DFT results

Formula  Symmetry  Method  Unscreened plasma energy of free electrons [eV]  Least unscreened plasma energy over polarisations [eV]  Lowest plasmon [eV]  Plasmonic quality −ε1/ε2 at 633 nm  Sunlight absorbed by an opaque piece [%]  Daylight through a 10 nm film [%]
Ta4W3Pt  Pmmm  DFT (r2SCAN)  4.56  4.33  23.63  0.23  36  16